Sn on Ga's site in zinc-blende GaAs (F-43m) (with the pure elements as reservoirs) was studied in rev-vdW-DF2 with HSE06 band edges (remark: not checked against measurements), where its defect formation energy at mid-gap equals 0.97 eV and its ground-state defect charge for E_F − E_V = E_g/2 equals 1 e.